Computed values

The band of the bend of OH bonded to Hf and Si (one mode per cell) at the reacting site after the step O-H* + HfCl4 → O-HfCl3* + HCl on α-quartz SiO2(0001) with 9.7 geminal silanols per nm² (1.4 nm² cell) was studied in PBEsol (remark: not checked against measurements; the product may have lower forms; rough, from few k-points), where its IIR per cell (in-plane, x + y) equals 89 km/mol.